First-principles data

Task: estimate the r2SCAN+rVV10 result for the band of the O-H stretch of OH bonded to Si (one mode per cell) at the reacting site after the step O-HfCl3* + H → O-HfCl2* + HCl (earlier: HfCl4 binds at O-H and loses Cl as HCl) on hydroxylated α-cristobalite SiO2(101) (single silanols, 4.9 OH/nm²) (supercell cross-section 1.6 nm²) (remark: not checked against measurements; the product may have lower forms).
Answer: infrared intensity (per cell, field normal to the surface) 44 km/mol